r²SCAN predicts that the (10-11) surface of ZrCr6Ge6 (space group P6/mmm) (7.6 Å film) (remark: doubtful) has a work function of 4.54 eV.
r²SCAN gives the (010) surface of NbMoAl6 (space group C2/m) (3.9 Å film) a work function of 4.33 eV.
r²SCAN gives a (100) film of AuIn8Bi2 (about 8 Å thick (on the ordered crystal's own axes), with Ag for the outermost In) a work function of 4.05 eV.
r²SCAN predicts that the (001) surface of Sr2Au (space group Pnnm) (9.0 Å film) has a work function of 2.63 eV.
r²SCAN gives a (010)-cut slab of AgPtY (thickness t ≈ 14 Å (ordered-cell indices), Lu substitution at the outermost Y sites) a work function of 2.92 eV.
r2SCAN+rVV10 gives the (100) surface of NiS2 (space group No. 58) (d_slab = 13.6 Å) a work function of 5.25 eV.
HSE12s predicts that the (100) surface of PdPtZr6 (space group No. 139) (d_slab = 9.3 Å) has a work function of 3.81 eV.
GGA-PBEsol predicts that the (110) surface of SnIrMnTi (space group No. 216) (d_slab = 8.7 Å) (remark: doubtful) has a work function of 4.48 eV.